First-principles data

Task: estimate the r²SCAN+rVV10 result for a Si atom (bonded to 4 Cl) of intact adsorbed SiCl4 on bare W(110) (coverage 0.88 per nm²) (remark: at best metastable, as a reacted form is lower).
Answer: minimum bond distance r$_{min}$(Si–Cl) 2.02 Å, length of the longest silicon–chlorine bond 2.05 Å and height relative to the topmost heavy atom of the surface before adsorption 3.5 Å

Q: What does r²SCAN+rVV10 give for a Si atom (in Cl3Si; bonded to 3 Cl, and to O of the surface) of the adsorbed product of the step Si2Cl6 → SiCl3* + SiCl3* (SiCl3 = trichlorosilyl) on bare rutile-phase TiO$_2$ (110) substrate (adsorption density 0.87 nm⁻²) (remark: the product may have lower forms)?
A: The minimum bond distance r$_{min}$(Si–Cl) is 2.01 Å, the length of the longest silicon–chlorine bond is 2.11 Å, the Si–O(surf) bond length is 1.62 Å and the height relative to the topmost heavy atom of the surface before adsorption is 1.6 Å.